Within PBEsol, HfO2: polar orthorhombic HfO2 with 1 N added and 3 O removed, in charge state −1, structure 35018b is found to have an E − E_initial of -0.28 eV.
Si: the Si(001) surface with 3 O and 1 H added, structure abe09b was studied in PBEsol, where its E − E_initial equals -0.33 eV.